Relaxed structures from a DFT study of Ni on Ga's site at the threading edge (a-type) dislocation in GaN (P63mc)

They can include metastable forms and reference structures, such as a clean host or a free molecule. Learned potentials proposed many of the starting structures, and made any amorphous part.

The defect in the dipole's cell (Ga339N340Ni, charge -1, net moment 2 μB), relaxed in r2SCAN:
680
Lattice="27.1075 0 -0.0001 1.6682 27.6389 -0.0003 0 0 10.3674" pbc="T T T"
Ga 19.477 0.195 -0.001
Ga 16.116 0.287 0
Ga 26.229 0.372 -0.001
Ga 2.532 0.546 -0.001
Ga 12.715 0.482 0
Ga 5.937 0.689 0
Ga 9.311 0.666 0
Ga 7.63 3.455 0
Ga 18.026 8.421 0
Ga 14.936 8.553 0
Ga 19.623 11.162 0
Ga 16.58 11.296 -0.001
Ga 22.666 16.633 0.002
Ga 13.762 17.241 -0.001
Ga 7.614 17.427 -0.001
Ga 10.71 17.381 0
Ga 12.35 20.104 -0.001
Ga 9.197 20.174 -0.001
Ga 21.128 22.322 0.028
Ga 19.435 25.135 0.002
Ga 22.838 25.106 0.001
Ga 16.01 25.345 -0.001
Ga 21.192 19.16 0.157
N 18.025 8.427 1.948
N 21.158 8.378 1.948
N 24.298 8.425 1.947
N 14.93 8.568 1.948
N 27.405 8.567 1.945
N 3.321 8.793 1.937
N 11.915 8.783 1.94
N 6.137 9.193 1.889
N 9.098 9.18 1.892
N 19.627 11.172 1.939
N 22.695 11.167 1.938
N 16.589 11.312 1.941
N 25.743 11.296 1.938
N 1.629 11.531 1.938
N 13.6 11.535 1.941
N 4.564 11.827 1.923
N 10.67 11.822 1.926
N 7.62 11.943 1.92
N 21.16 13.911 1.925
N 18.149 14.039 1.932
N 24.183 14.008 1.926
N 15.18 14.293 1.94
N 27.153 14.274 1.934
N 3.024 14.522 1.934
N 12.205 14.527 1.937
N 6.074 14.66 1.933
N 9.161 14.661 1.934
N 19.685 16.725 1.909
N 22.649 16.673 1.923
N 16.759 17.045 1.937
N 25.57 17.011 1.924
N 1.458 17.241 1.936
N 13.765 17.259 1.941
N 4.515 17.384 1.939
N 7.616 17.434 1.941
N 10.713 17.392 1.942
N 21.179 19.504 1.948
N 18.431 19.781 1.924
N 23.908 19.755 1.931
N 26.893 19.946 1.926
N 15.43 19.979 1.939
N 2.88 20.084 1.941
N 12.339 20.109 1.945
N 6.031 20.164 1.945
N 9.195 20.173 1.947
N 24.713 22.499 1.95
N 19.477 0.173 1.966
N 22.832 0.203 1.965
N 16.118 0.263 1.967
N 26.23 0.341 1.963
N 2.532 0.514 1.964
N 12.717 0.454 1.967
N 9.312 0.645 1.971
N 5.937 0.668 1.97
N 17.836 2.92 1.962
N 21.15 2.89 1.961
N 24.481 2.945 1.961
N 14.494 3.038 1.965
N 0.747 3.08 1.962
N 11.092 3.238 1.969
N 4.165 3.268 1.968
N 7.631 3.445 1.982
N 19.526 5.625 1.957
N 22.786 5.629 1.957
N 16.261 5.7 1.96
N 26.067 5.712 1.958
N 2.285 5.872 1.962
N 12.959 5.853 1.964
N 5.701 6.145 1.974
N 9.556 6.126 1.975
N 21.114 22.324 1.986
N 17.559 22.545 1.961
N 14.186 22.749 1.957
N 28.109 22.692 1.951
N 4.324 22.829 1.953
N 7.611 22.89 1.955
N 10.888 22.864 1.956
N 19.431 25.118 1.972
N 22.837 25.086 1.972
N 26.27 25.244 1.962
N 16.008 25.319 1.964
N 2.567 25.42 1.959
N 12.621 25.51 1.963
N 5.939 25.56 1.961
N 9.278 25.595 1.963
Ga 19.487 2.021 2.592
Ga 22.823 2.047 2.591
Ga 16.144 2.11 2.592
Ga 26.193 2.176 2.592
Ga 12.757 2.298 2.595
Ga 2.49 2.352 2.595
Ga 5.922 2.527 2.598
Ga 9.332 2.506 2.598
Ga 21.156 4.731 2.591
Ga 17.877 4.762 2.592
Ga 24.443 4.784 2.591
Ga 0.659 4.914 2.592
Ga 14.576 4.878 2.592
Ga 4.052 5.106 2.596
Ga 11.2 5.079 2.597
Ga 7.636 5.312 2.635
Ga 16.431 7.539 2.594
Ga 19.577 7.465 2.593
Ga 22.742 7.469 2.592
Ga 25.899 7.55 2.593
Ga 1.902 7.695 2.594
Ga 13.333 7.681 2.595
Ga 4.913 7.908 2.594
Ga 10.322 7.893 2.595
Ga 21.161 10.213 2.592
Ga 18.07 10.264 2.594
Ga 24.255 10.262 2.592
Ga 15.025 10.411 2.593
Ga 27.311 10.408 2.591
Ga 3.198 10.636 2.588
Ga 12.034 10.628 2.59
Ga 6.116 10.983 2.588
Ga 9.117 10.974 2.589
Ga 19.627 12.998 2.59
Ga 22.697 12.993 2.588
Ga 16.597 13.149 2.59
Ga 25.737 13.131 2.588
Ga 1.608 13.377 2.586
Ga 13.621 13.383 2.589
Ga 4.581 13.641 2.589
Ga 10.65 13.637 2.591
Ga 7.617 13.744 2.59
Ga 21.158 15.718 2.587
Ga 24.196 15.827 2.586
Ga 18.142 15.863 2.584
Ga 15.198 16.141 2.588
Ga 27.134 16.122 2.581
Ga 3.02 16.351 2.588
Ga 12.205 16.358 2.591
Ga 6.075 16.48 2.59
Ga 9.155 16.482 2.591
Ga 19.727 18.531 2.581
Ga 22.621 18.484 2.556
Ga 16.869 18.893 2.588
Ga 25.466 18.853 2.578
Ga 1.366 19.077 2.585
Ga 13.85 19.096 2.59
Ga 4.472 19.213 2.588
Ga 10.751 19.223 2.59
Ga 7.614 19.263 2.589
Ga 23.051 21.445 2.567
Ga 19.222 21.497 2.569
Ga 26.476 21.74 2.571
Ga 15.807 21.785 2.577
Ga 2.698 21.906 2.581
Ga 12.505 21.935 2.585
Ga 5.98 21.994 2.586
Ga 9.241 22.005 2.587
Ga 21.13 24.18 2.587
Ga 24.593 24.32 2.584
Ga 17.674 24.375 2.585
Ga 28.012 24.515 2.585
Ga 14.273 24.581 2.587
Ga 4.279 24.661 2.587
Ga 7.613 24.727 2.589
Ga 10.93 24.701 2.589
Ga 22.825 26.941 2.59
Ga 19.452 26.973 2.59
Ga 26.226 27.078 2.59
Ga 16.05 27.16 2.591
Ga 2.528 27.252 2.591
Ga 5.927 27.402 2.591
Ga 9.287 27.443 2.592
Ga 12.649 27.355 2.592
Ga 7.614 8.459 2.72
N 21.156 4.747 4.549
N 24.442 4.803 4.549
N 16.437 7.534 4.539
N 19.578 7.465 4.54
N 22.741 7.47 4.54
N 25.892 7.547 4.537
N 1.884 7.684 4.532
N 13.351 7.668 4.535
N 4.878 7.881 4.523
N 10.356 7.866 4.525
N 7.613 8.162 4.512
N 18.064 10.25 4.535
N 21.16 10.202 4.534
N 24.261 10.248 4.533
N 15.016 10.389 4.535
N 27.32 10.388 4.532
N 3.209 10.614 4.528
N 12.025 10.606 4.531
N 6.131 10.94 4.506
N 9.102 10.929 4.508
N 19.617 12.978 4.526
N 22.704 12.973 4.524
N 16.578 13.123 4.529
N 25.756 13.105 4.525
N 1.628 13.351 4.528
N 13.603 13.358 4.532
N 4.598 13.616 4.522
N 10.634 13.612 4.525
N 7.617 13.722 4.52
N 21.158 15.69 4.508
N 18.119 15.83 4.517
N 24.218 15.796 4.509
N 15.186 16.116 4.531
N 27.152 16.094 4.523
N 3.035 16.331 4.529
N 12.194 16.338 4.533
N 6.081 16.466 4.53
N 9.151 16.467 4.531
N 22.654 18.425 4.456
N 19.702 18.467 4.49
N 25.464 18.823 4.511
N 16.878 18.87 4.53
N 1.367 19.062 4.533
N 13.852 19.081 4.538
N 4.474 19.207 4.537
N 10.752 19.215 4.539
N 7.615 19.259 4.538
N 23.05 21.501 4.54
N 15.805 21.796 4.55
N 26.476 21.755 4.544
N 2.698 21.92 4.545
N 12.506 21.944 4.548
N 5.982 22.006 4.546
N 9.242 22.014 4.547
N 28.014 24.55 4.55
N 19.486 2.045 4.556
N 16.142 2.136 4.557
N 22.825 2.075 4.554
N 26.196 2.21 4.553
N 12.753 2.329 4.56
N 2.492 2.387 4.558
N 9.328 2.53 4.569
N 5.925 2.552 4.568
N 17.879 4.777 4.55
N 0.654 4.937 4.55
N 14.58 4.896 4.553
N 4.048 5.132 4.56
N 11.204 5.103 4.562
N 7.635 5.323 4.594
N 19.195 21.533 4.553
N 21.128 24.195 4.568
N 17.668 24.413 4.556
N 24.595 24.363 4.553
N 14.269 24.609 4.554
N 4.283 24.688 4.551
N 7.615 24.748 4.552
N 10.929 24.722 4.553
N 19.45 27.001 4.56
N 22.825 26.97 4.559
N 26.23 27.117 4.554
N 16.044 27.195 4.558
N 2.533 27.29 4.554
N 5.932 27.432 4.558
N 12.643 27.384 4.559
N 9.287 27.468 4.559
Ga 19.477 0.194 5.183
Ga 22.833 0.227 5.182
Ga 16.117 0.287 5.183
Ga 26.229 0.373 5.183
Ga 2.532 0.546 5.183
Ga 12.715 0.482 5.183
Ga 5.937 0.689 5.183
Ga 9.311 0.666 5.184
Ga 17.837 2.939 5.182
Ga 21.152 2.909 5.182
Ga 24.481 2.969 5.181
Ga 0.745 3.11 5.181
Ga 14.494 3.061 5.182
Ga 4.164 3.301 5.181
Ga 11.091 3.268 5.182
Ga 7.63 3.455 5.183
Ga 19.528 5.635 5.181
Ga 22.785 5.641 5.18
Ga 16.267 5.708 5.179
Ga 26.062 5.725 5.178
Ga 2.277 5.885 5.173
Ga 12.967 5.862 5.175
Ga 5.701 6.174 5.171
Ga 9.554 6.15 5.171
Ga 18.027 8.422 5.183
Ga 21.159 8.378 5.183
Ga 24.297 8.423 5.182
Ga 14.936 8.554 5.184
Ga 27.4 8.557 5.182
Ga 3.311 8.774 5.18
Ga 11.924 8.76 5.182
Ga 6.167 9.137 5.16
Ga 9.066 9.123 5.162
Ga 19.624 11.164 5.184
Ga 22.7 11.16 5.183
Ga 16.581 11.296 5.184
Ga 25.751 11.284 5.182
Ga 1.637 11.512 5.178
Ga 13.591 11.513 5.181
Ga 4.582 11.801 5.176
Ga 10.65 11.794 5.177
Ga 7.619 11.92 5.175
Ga 21.163 13.901 5.185
Ga 18.139 14.019 5.182
Ga 24.195 13.997 5.185
Ga 15.168 14.272 5.18
Ga 27.165 14.256 5.176
Ga 3.037 14.502 5.179
Ga 12.191 14.506 5.182
Ga 6.079 14.646 5.18
Ga 9.153 14.647 5.181
Ga 19.68 16.682 5.185
Ga 22.666 16.658 5.194
Ga 16.76 17.026 5.179
Ga 25.573 16.992 5.175
Ga 1.458 17.224 5.179
Ga 13.763 17.241 5.184
Ga 4.516 17.374 5.182
Ga 7.615 17.427 5.183
Ga 10.71 17.381 5.184
Ga 23.862 19.717 5.166
Ga 18.486 19.753 5.19
Ga 26.857 19.93 5.186
Ga 15.458 19.966 5.184
Ga 2.865 20.082 5.182
Ga 12.35 20.104 5.184
Ga 6.026 20.167 5.182
Ga 9.197 20.174 5.183
Ga 21.123 22.309 5.219
Ga 24.694 22.515 5.189
Ga 17.569 22.565 5.179
Ga 28.095 22.71 5.177
Ga 4.317 22.846 5.18
Ga 14.195 22.764 5.18
Ga 7.61 22.905 5.181
Ga 10.892 22.877 5.181
Ga 19.435 25.133 5.185
Ga 22.836 25.102 5.183
Ga 16.01 25.345 5.183
Ga 26.264 25.271 5.183
Ga 2.563 25.449 5.182
Ga 12.622 25.531 5.182
Ga 5.938 25.583 5.182
Ga 9.278 25.615 5.182
Ga 21.21 19.218 5.293
N 19.476 0.176 7.15
N 22.832 0.205 7.148
N 26.23 0.342 7.146
N 2.532 0.514 7.148
N 17.835 2.921 7.146
N 21.15 2.891 7.145
N 24.481 2.946 7.145
N 14.493 3.039 7.148
N 0.747 3.08 7.146
N 19.525 5.626 7.141
N 22.786 5.63 7.14
N 16.261 5.7 7.143
N 26.067 5.712 7.142
N 2.286 5.872 7.146
N 12.959 5.854 7.148
N 18.025 8.428 7.132
N 21.158 8.379 7.131
N 24.298 8.426 7.131
N 14.931 8.569 7.132
N 27.406 8.567 7.129
N 3.321 8.793 7.121
N 11.915 8.783 7.124
N 6.138 9.193 7.073
N 9.098 9.18 7.075
N 19.626 11.174 7.123
N 22.695 11.168 7.122
N 16.59 11.315 7.125
N 25.744 11.297 7.122
N 1.63 11.531 7.121
N 13.6 11.536 7.124
N 4.564 11.827 7.107
N 10.67 11.822 7.109
N 7.62 11.944 7.104
N 21.158 13.913 7.112
N 18.152 14.048 7.117
N 24.184 14.012 7.114
N 15.181 14.294 7.123
N 27.154 14.274 7.118
N 3.024 14.521 7.117
N 12.205 14.528 7.121
N 6.074 14.66 7.117
N 9.161 14.661 7.118
N 19.697 16.744 7.102
N 22.643 16.686 7.084
N 16.763 17.046 7.119
N 25.572 17.009 7.11
N 1.457 17.239 7.119
N 13.768 17.259 7.125
N 4.515 17.383 7.123
N 7.616 17.434 7.125
N 10.714 17.392 7.126
N 21.235 19.605 7.063
N 18.464 19.774 7.12
N 23.89 19.787 7.054
N 26.865 19.932 7.122
N 15.446 19.975 7.125
N 2.871 20.081 7.126
N 12.344 20.107 7.13
N 6.028 20.164 7.13
N 9.196 20.173 7.131
N 17.56 22.544 7.145
N 24.704 22.504 7.147
N 14.188 22.747 7.141
N 28.104 22.688 7.136
N 4.322 22.827 7.137
N 7.61 22.89 7.139
N 10.889 22.863 7.14
N 26.269 25.247 7.146
N 16.008 25.319 7.148
N 2.566 25.419 7.143
N 12.621 25.509 7.147
N 5.938 25.559 7.145
N 9.277 25.595 7.147
N 16.116 0.265 7.15
N 12.717 0.454 7.151
N 9.312 0.645 7.155
N 5.937 0.667 7.154
N 11.092 3.238 7.153
N 4.165 3.268 7.152
N 7.63 3.445 7.166
N 5.701 6.145 7.158
N 9.556 6.126 7.159
N 21.098 22.349 7.178
N 19.428 25.125 7.155
N 22.836 25.093 7.154
Ga 19.83 18.561 7.745
Ga 22.994 21.392 7.736
Ga 19.232 21.505 7.749
Ga 19.487 2.022 7.775
Ga 22.824 2.049 7.775
Ga 16.143 2.111 7.776
Ga 26.194 2.177 7.776
Ga 12.757 2.298 7.778
Ga 2.49 2.352 7.778
Ga 5.922 2.527 7.781
Ga 9.332 2.506 7.782
Ga 21.156 4.731 7.775
Ga 17.877 4.763 7.775
Ga 24.444 4.785 7.775
Ga 0.659 4.915 7.775
Ga 14.575 4.879 7.776
Ga 4.052 5.106 7.78
Ga 11.2 5.079 7.78
Ga 7.636 5.312 7.819
Ga 16.431 7.54 7.778
Ga 19.577 7.466 7.777
Ga 22.742 7.47 7.776
Ga 25.899 7.55 7.776
Ga 1.902 7.695 7.777
Ga 13.333 7.682 7.779
Ga 4.914 7.908 7.777
Ga 10.322 7.893 7.779
Ga 21.161 10.215 7.775
Ga 18.07 10.265 7.777
Ga 24.255 10.264 7.775
Ga 15.026 10.412 7.777
Ga 27.311 10.409 7.775
Ga 3.198 10.636 7.771
Ga 12.035 10.629 7.773
Ga 6.116 10.983 7.771
Ga 9.118 10.975 7.773
Ga 19.627 13.001 7.773
Ga 22.697 12.998 7.769
Ga 25.735 13.135 7.77
Ga 16.6 13.154 7.773
Ga 1.608 13.378 7.769
Ga 13.622 13.384 7.772
Ga 4.581 13.641 7.773
Ga 10.65 13.638 7.775
Ga 7.617 13.745 7.774
Ga 21.18 15.736 7.762
Ga 18.154 15.877 7.767
Ga 24.171 15.854 7.76
Ga 15.202 16.143 7.771
Ga 27.129 16.123 7.766
Ga 3.019 16.352 7.771
Ga 12.207 16.358 7.775
Ga 6.075 16.481 7.774
Ga 9.155 16.482 7.775
Ni 22.603 18.521 7.796
Ga 25.386 18.849 7.754
Ga 16.895 18.89 7.77
Ga 1.348 19.074 7.767
Ga 13.859 19.096 7.772
Ga 4.466 19.213 7.77
Ga 10.754 19.223 7.773
Ga 7.613 19.263 7.772
Ga 26.46 21.734 7.75
Ga 15.811 21.784 7.761
Ga 2.693 21.904 7.764
Ga 12.506 21.935 7.769
Ga 5.979 21.994 7.769
Ga 9.241 22.004 7.771
Ga 21.129 24.196 7.771
Ga 24.589 24.319 7.767
Ga 17.675 24.375 7.768
Ga 28.008 24.512 7.767
Ga 14.273 24.58 7.77
Ga 4.278 24.659 7.77
Ga 7.612 24.726 7.772
Ga 10.93 24.7 7.772
Ga 22.826 26.945 7.772
Ga 19.45 26.978 7.773
Ga 26.226 27.079 7.773
Ga 16.049 27.161 7.774
Ga 2.527 27.251 7.774
Ga 5.927 27.402 7.775
Ga 9.287 27.443 7.776
Ga 12.649 27.354 7.775
Ga 7.614 8.459 7.903
N 19.486 2.046 9.739
N 16.142 2.136 9.74
N 22.826 2.075 9.738
N 26.196 2.21 9.737
N 12.753 2.329 9.744
N 2.492 2.387 9.742
N 21.156 4.747 9.733
N 17.879 4.777 9.734
N 24.442 4.803 9.732
N 0.654 4.937 9.734
N 14.58 4.896 9.736
N 4.048 5.132 9.744
N 11.204 5.103 9.745
N 16.437 7.534 9.723
N 19.578 7.465 9.724
N 22.741 7.47 9.723
N 25.892 7.547 9.721
N 1.884 7.684 9.716
N 13.351 7.668 9.719
N 4.878 7.881 9.707
N 10.356 7.866 9.709
N 7.612 8.162 9.696
N 18.063 10.249 9.718
N 21.159 10.201 9.717
N 24.261 10.247 9.716
N 15.016 10.389 9.718
N 27.321 10.387 9.715
N 3.209 10.614 9.712
N 12.024 10.606 9.715
N 6.131 10.94 9.69
N 9.102 10.929 9.692
N 19.614 12.975 9.709
N 22.703 12.97 9.707
N 16.578 13.123 9.712
N 25.759 13.102 9.708
N 1.628 13.352 9.712
N 13.603 13.358 9.716
N 4.598 13.616 9.706
N 10.634 13.612 9.708
N 7.617 13.722 9.704
N 21.155 15.683 9.694
N 18.116 15.831 9.699
N 24.219 15.789 9.693
N 15.185 16.116 9.715
N 27.149 16.097 9.709
N 3.035 16.331 9.713
N 12.193 16.338 9.716
N 6.081 16.466 9.714
N 9.151 16.467 9.715
N 22.654 18.399 9.737
N 19.703 18.481 9.659
N 25.455 18.835 9.697
N 16.874 18.868 9.712
N 1.368 19.061 9.715
N 13.851 19.081 9.721
N 4.474 19.207 9.72
N 10.751 19.215 9.722
N 7.615 19.259 9.722
N 19.207 21.533 9.741
N 23.043 21.479 9.736
N 15.808 21.796 9.734
N 26.475 21.759 9.726
N 2.697 21.92 9.729
N 12.507 21.944 9.732
N 5.981 22.006 9.73
N 9.242 22.014 9.731
N 17.67 24.412 9.739
N 24.592 24.365 9.738
N 14.269 24.609 9.737
N 28.014 24.551 9.733
N 4.283 24.688 9.734
N 7.615 24.748 9.735
N 10.929 24.722 9.736
N 19.45 27.002 9.745
N 22.825 26.972 9.743
N 26.23 27.117 9.738
N 16.044 27.195 9.741
N 2.533 27.29 9.738
N 5.932 27.432 9.741
N 12.644 27.384 9.743
N 9.287 27.468 9.743
N 9.328 2.53 9.752
N 5.925 2.552 9.752
N 7.635 5.323 9.778
N 21.13 24.204 9.753
Ga 6.167 9.137 10.344
Ga 9.066 9.123 10.345
Ga 25.566 16.998 10.349
Ga 22.834 0.228 10.366
Ga 17.837 2.939 10.366
Ga 21.152 2.909 10.366
Ga 24.481 2.969 10.365
Ga 0.745 3.109 10.365
Ga 14.494 3.061 10.365
Ga 4.164 3.301 10.365
Ga 11.091 3.268 10.365
Ga 19.528 5.635 10.365
Ga 22.785 5.641 10.364
Ga 16.267 5.708 10.363
Ga 26.062 5.725 10.362
Ga 2.277 5.885 10.357
Ga 12.967 5.862 10.358
Ga 9.554 6.15 10.355
Ga 5.701 6.174 10.355
Ga 21.159 8.377 10.366
Ga 24.297 8.422 10.365
Ga 27.401 8.556 10.365
Ga 3.311 8.774 10.364
Ga 11.924 8.76 10.366
Ga 22.7 11.158 10.365
Ga 25.753 11.282 10.365
Ga 1.637 11.512 10.362
Ga 13.591 11.513 10.364
Ga 4.582 11.801 10.359
Ga 10.65 11.794 10.361
Ga 7.619 11.92 10.359
Ga 21.161 13.895 10.363
Ga 18.138 14.019 10.364
Ga 24.197 13.991 10.36
Ga 15.168 14.272 10.363
Ga 27.164 14.258 10.358
Ga 3.037 14.503 10.363
Ga 12.19 14.506 10.365
Ga 6.079 14.646 10.364
Ga 9.153 14.647 10.365
Ga 19.678 16.683 10.353
Ga 16.757 17.026 10.363
Ga 1.458 17.225 10.362
Ga 4.516 17.374 10.365
Ga 23.854 19.703 10.366
Ga 18.477 19.756 10.359
Ga 26.861 19.934 10.353
Ga 15.456 19.966 10.365
Ga 2.866 20.082 10.363
Ga 6.026 20.167 10.365
Ga 24.692 22.514 10.352
Ga 17.573 22.566 10.364
Ga 28.094 22.711 10.359
Ga 4.317 22.846 10.363
Ga 14.196 22.764 10.363
Ga 7.61 22.905 10.365
Ga 10.893 22.878 10.365
Ga 26.264 25.271 10.365
Ga 2.563 25.449 10.365
Ga 12.622 25.531 10.366
Ga 5.938 25.583 10.365
Ga 9.278 25.615 10.366
